We ran r²SCAN on interstitial C at the Σ7 (321)[-111] symmetric tilt grain boundary in bcc W (one C atom per 0.38 nm² of boundary, pulled along its normal at 0 K with the lateral lattice held, 60-site bicrystal 5.5 Å across at its narrowest with boundaries 13 Å apart, strain counted from the clean bicrystal's length) and found that its distance between the C-W neighbours that the load stretches most (at 0% strain) is 2.51 Å and its distance from the center of the largest void to the nearest nucleus at 0% strain is 2.1 Å.